Calculated properties

bare cubic TaN(100), distorted, surface Ta atom (bonded to 5 N, and to F and C of the adsorbate; 0.1 Å below the adsorbate-free surface's top heavy atom) beside reacted hexafluorobutadiene (split into C4F2 (on N and Ta) and 4 × F (on Ta)), coverage 0.65 per nm² / r²SCAN on r²SCAN+rVV10 geometries (remark: the thin slab distorts; the surface is metastable, as it has a lower form; other products may be lower) / ground-state q_Bader(Ta) 2.45 e / net Bader charge of the core-ionized tantalum atom, core-hole charge included 1.98 e
cubic molybdenum (#229), Ta substituting for Mo at the unstable stacking fault for 1/2[1-11] slip on (110) / r2SCAN meta-GGA / Bader charge of Ta at the site nearest the fault plane 0.60 e / d_min(Ta–X) at the site nearest the fault plane, X = any neighboring atom 2.752 Å / tantalum Bader net charge away from the fault (bulk-like site) 0.61 e / nearest-neighbor distance of Ta far from the fault 2.751 Å / relaxation volume at a bulk-like site far from the fault plane 2.0 Å3
Ru(0001) (clean surface), Ta atom (in Cl4Ta; bonded to 4 Cl, and to 2 Ru of the surface) of the adsorbed product of the step TaCl5 → TaCl4* + Cl*, coverage 0.99 per nm² / r²SCAN on r²SCAN+rVV10 geometries (remark: the product may have lower forms) / ground-state q_Bader(Ta) 1.91 e / net Bader charge of the core-ionized tantalum atom, core-hole charge included 1.42 e / increase in the adsorbate's Bader electron population with the core hole (an overestimate of the charge transfer) 1.26
α-quartz SiO2(0001) with 9.7 geminal silanols per nm², Ta atom (bonded to 5 Cl, and to O of the surface) of intact adsorbed TaCl5, coverage 0.70 per nm² / r²SCAN on r²SCAN+rVV10 geometries / ground-state q_Bader(Ta) 2.57 e / net Bader charge of the core-ionized tantalum atom, core-hole charge included 2.28 e / increase in the adsorbate's Bader electron population with the core hole (an overestimate of the charge transfer) 0.15
tetragonal tungsten disilicide (#139), Ta dopant on a Si site (TaSi) / r2SCAN meta-GGA / net Bader charge of tantalum 1.06 e / local magnetic moment on Ta 0.0 Bohr magnetons / trace of the relaxation volume tensor 9.2 Å3 / d_min(Ta-Si) 2.64 Å / d_min(Ta-W) 2.65 Å
one Ta adatom on free-standing monolayer 1H-MoS₂ with a 21.8° pentagon-heptagon tilt boundary containing Mo-Mo bonds, where it lands / r²SCAN+rVV10 / Ta Bader charge 1.20 e / Hirshfeld magnetic moment of Ta 0.00 Bohr magnetons / net magnetic moment (spin) 1 Bohr magnetons / d_min(Ta–S) 2.36 Å / d_min(Ta–Mo) 2.50 Å